Simulation summary

SrLu2Se4 in #227; DFT (r2SCAN); ρ: 5.772 g cm⁻³; mean NN distance: 2.845 angstrom; lattice parameter a: 12.01 angstrom; mean distance d_avg of the 4 nearest atoms from the Se site: 2.854 angstrom [experiment: SrLu2Se4 (CaFe2O4 type, Pnma): density 6.74 g/cm³ (X-ray density)]
Ca6Te2S3Se in #5; DFT (r2SCAN); ρ: 3.479 g cm⁻³; mean NN distance: 2.882 angstrom; lattice parameter a: 7.329 angstrom; length of lattice vector b: 12.69 angstrom; cell length c: 7.284 angstrom; lattice angle β of the conventional cell: 109.1 degrees
D022 niobium trialuminide; DFT (r2SCAN); ρ: 4.579 g cm⁻³; mean NN distance: 2.711 angstrom; mean bond length at the Nb site for 12-fold coordination: 2.821 angstrom [experiment: NbAl3 (DO22, I4/mmm): density 4.5 g/cm³ (approximate)]
K2NaAg3Sb2 in #166; DFT (r2SCAN); ρ: 4.635 g cm⁻³; mean NN distance: 3.055 angstrom; lattice parameter a: 6.050 angstrom; cell length c: 22.66 angstrom; mean distance d_avg of the 18 nearest atoms from the Na site: 3.985 angstrom
NiCrF6 in R-3; DFT (PBEsol) (remark: not the ground state); ρ: 4.062 g cm⁻³; mean NN distance: 1.852 angstrom; cell length c: 13.12 angstrom; mean distance d_avg of the 6 nearest atoms from the Ni site: 1.952 angstrom
Mg2ZnTe3 in #36; DFT (PBEsol); ρ: 4.359 g cm⁻³; mean NN distance: 2.685 angstrom; lattice parameter a: 13.43 angstrom; length of lattice vector b: 7.744 angstrom; cell length c: 7.281 angstrom; mean bond length at the Zn site for 4-fold coordination: 2.637 angstrom
Cu3Al in I4/mmm; DFT (PBEsol); ρ: 7.557 g cm⁻³; mean NN distance: 2.552 angstrom; lattice parameter a: 3.609 angstrom; cell length c: 7.341 angstrom; mean distance d_avg of the 12 nearest atoms from the Cu site: 2.567 angstrom
Sc2ZrAgCu2Al3 in #38; DFT (r2SCAN); ρ: 5.293 g cm⁻³; mean NN distance: 2.625 angstrom; lattice parameter a: 4.102 angstrom; length of lattice vector b: 11.52 angstrom; cell length c: 6.600 angstrom; mean distance d_avg of the 9 nearest atoms from the Ag site: 2.712 angstrom
B7N5As2 in I-4m2; DFT (r2SCAN); ρ: 4.476 g cm⁻³; mean NN distance: 1.685 angstrom; lattice parameter a: 2.802 angstrom; cell length c: 27.94 angstrom; mean distance d_avg of the 4 nearest atoms from the As site: 1.944 angstrom
ordered Mg0.75Zn0.25S0.5Se0.25Te0.25 in #6; DFT (r2SCAN); ρ: 3.380 g cm⁻³; mean NN distance: 2.455 angstrom; lattice parameter a: 6.694 angstrom; length of lattice vector b: 4.178 angstrom; cell length c: 7.183 angstrom; lattice angle β of the conventional cell: 90.52 degrees
Ge2Si3 in P63/mmc; DFT (PBEsol); ρ: 4.273 g cm⁻³; mean NN distance: 2.503 angstrom; lattice parameter a: 3.624 angstrom; cell length c: 15.68 angstrom; mean distance d_avg of the 8 nearest atoms from the Ge site: 2.759 angstrom
Zr2TiRh3 in #123; DFT (r2SCAN); ρ: 9.002 g cm⁻³; mean NN distance: 2.740 angstrom; lattice parameter a: 3.074 angstrom; cell length c: 10.53 angstrom; mean distance d_avg of the 14 nearest atoms from the Zr site: 3.027 angstrom
IrAg3 in #221; DFT (r2SCAN); ρ: 13.12 g cm⁻³; mean NN distance: 2.847 angstrom; lattice parameter a: 4.027 angstrom; mean distance d_avg of the 12 nearest atoms from the Ag site: 2.847 angstrom
InZn4Al2 in #12; DFT (PBEsol); ρ: 6.126 g cm⁻³; mean NN distance: 2.645 angstrom; lattice parameter a: 8.366 angstrom; length of lattice vector b: 6.579 angstrom; cell length c: 5.397 angstrom; lattice angle β of the conventional cell: 128.3 degrees
ordered SnS0.5Te0.25Se0.25 in #6; r²SCAN+rVV10; ρ: 5.639 g cm⁻³; mean NN distance: 2.709 angstrom; lattice parameter a: 4.659 angstrom; length of lattice vector b: 4.107 angstrom; cell length c: 11.47 angstrom; lattice angle β of the conventional cell: 90.22 degrees
TaNiAs in #194; DFT (PBEsol); ρ: 12.22 g cm⁻³; mean NN distance: 2.396 angstrom; lattice parameter a: 3.817 angstrom; cell length c: 6.775 angstrom; mean distance d_avg of the 12 nearest atoms from the Ta site: 2.780 angstrom
tin in #55; DFT (r2SCAN); ρ: 5.362 g cm⁻³; mean NN distance: 2.824 angstrom; lattice parameter a: 8.793 angstrom; length of lattice vector b: 14.37 angstrom; cell length c: 4.656 angstrom; mean distance d_avg of the 4 nearest atoms from the Sn site: 2.847 angstrom [experiment: Sn (β, white, I41/amd): density 7298 kg/m³ (298 K)]
Sr3AgPd2Zn3Ga3 in Cm; DFT (r2SCAN); ρ: 5.917 g cm⁻³; mean NN distance: 2.719 angstrom; lattice parameter a: 7.657 angstrom; length of lattice vector b: 13.24 angstrom; cell length c: 6.039 angstrom; lattice angle β of the conventional cell: 115.0 degrees
YMnFeAl2C in Pmmm; DFT (PBEsol); ρ: 5.426 g cm⁻³; mean NN distance: 2.221 angstrom; mean bond length at the Mn site for 2-fold coordination: 1.923 angstrom; mean bond length at the Fe site for 2-fold coordination: 1.932 angstrom
ScTiN in #187; DFT (r2SCAN); ρ: 4.250 g cm⁻³; mean NN distance: 2.302 angstrom; lattice parameter a: 3.061 angstrom; cell length c: 10.28 angstrom; average distance from the Ti site to its first coordination shell: 2.810 angstrom
Mg3ZnSe3Te in Cm; hybrid DFT (HSE06); ρ: 3.837 g cm⁻³; mean NN distance: 2.554 angstrom; lattice parameter a: 15.71 angstrom; length of lattice vector b: 4.251 angstrom; cell length c: 7.384 angstrom; lattice angle β of the conventional cell: 118.0 degrees
ordered Ba0.5Ca0.5ZnAg in #164; DFT (r2SCAN); ρ: 5.685 g cm⁻³; mean NN distance: 2.924 angstrom; lattice parameter a: 4.663 angstrom; cell length c: 8.128 angstrom; mean distance d_avg of the 10 nearest atoms from the Zn site: 3.166 angstrom
Mg3Hg3S4Te2 in #156; DFT (r2SCAN); ρ: 5.284 g cm⁻³; mean NN distance: 2.551 angstrom; lattice parameter a: 4.283 angstrom; cell length c: 20.94 angstrom; mean distance d_avg of the 4 nearest atoms from the Hg site: 2.614 angstrom
SrVAsO6 in P312; DFT (r2SCAN); ρ: 4.510 g cm⁻³; mean NN distance: 1.914 angstrom; lattice parameter a: 4.950 angstrom; cell length c: 5.370 angstrom; mean distance d_avg of the 6 nearest atoms from the Sr site: 2.530 angstrom